Within LDA, rutile-type TiO2 ((110) film strained 25% of the way to the lattice of SnO2, space group Ima2, the ideal rutile cell's axes a ≤ b) (remark: not checked against measurements; its symmetry isn't settled) is found to have a lattice parameter along the a axis of 4.551 Å, a b lattice parameter of 4.551 Å, a unit cell parameter c of 2.987 Å, a unit-cell volume per formula unit (V/Z) of 30.93 Å^3 and a largest departure of a unit-cell angle from 90° of 1.1 degrees.